HSE06 run on Ga2Cu3Y (P63/mmc, no. 194), (10-10) surface plane, 10.6 Å film finished: average DOS within approximately ±0.2 eV of the Fermi level = 0.323 states/eV per atom
PBEsol run on NiY2Ge (P21/m, no. 11), (0 1 0) surface plane, 4.1 Å film finished: average DOS within approximately ±0.2 eV of the Fermi level = 0.523 states/eV per atom
PBEsol run on NiTaP (Pnma, no. 62), (0 1 0) surface plane, 3.6 Å film finished: average DOS within approximately ±0.2 eV of the Fermi level = 0.647 states/eV per atom
HISS run on Ta2Zr3C5, thin film exposing the (100) face, about 14 Å thick ({211} on the underlying cubic axes), with Mo for the outermost Ta finished: average DOS within approximately ±0.2 eV of the Fermi level = 0.241 states/eV per atom
LDA run on TiTaAl (P63/mmc), (10-10) surface, 15.8 Å film finished: average DOS within approximately ±0.2 eV of the Fermi level = 0.701 states/eV per atom
PBEsol run on Al2AuSc3, thin film exposing the (110) face, about 10 Å thick, with Zn for the outermost Al finished: average DOS within approximately ±0.2 eV of the Fermi level = 0.917 states/eV per atom
r2SCAN+rVV10 run on CoMnSe2 (P-4m2, no. 115), two-dimensional (2D) nanosheet, 3 layers finished: average DOS within approximately ±0.2 eV of the Fermi level = 0.668 states/eV per atom, spin polarization near EF = 16.15 %, maximum local spin moment = 3.735 μB
r2SCAN+SOC run on AlW4Ta5 (P4/mmm, no. 123), (1 1 0) surface plane, 4.6 Å film finished: average DOS within approximately ±0.2 eV of the Fermi level = 1.167 states/eV per atom